Simulation summary

GGA-PBE gives HfZrC₂ (hafnium zirconium carbide) (space group P4/mmm, tetragonal) a C33 of 490.4 GPa, a C44 of 161.3 GPa, a Poisson's ratio (Voigt–Reuss–Hill average) of 0.202, a polycrystalline longitudinal sound velocity of 6.971 km/s, a shear sound speed (polycrystalline) of 4.261 km/s and a θD^el of 598.7 K.

MACE-MPA-0+D3(BJ) (machine-learned potential) gives TiSiN₂O (space group Cc, monoclinic) (-1.2% biaxial strain in the (001) plane) (remark: doubtful: it relaxed to a cell whose proportions differ from the given one's by over 8%) a lowest zone-center optical phonon frequency (negative if imaginary) of 120.5 cm⁻¹.

BLYP gives Sc₄InB₂N₇ (space group Cm, monoclinic) (-0.5% biaxial strain in the (001) plane) a calculated direct band gap of 0.881 eV.

GGA-PBEsol gives Li₂PdO₂ (lithium palladium oxide) (space group Immm, orthorhombic) (-1.5% uniaxial strain along [010]) a lowest zone-center optical phonon frequency (negative if imaginary) of 213.9 cm⁻¹ and a mean clamped-ion dielectric constant of 5.506.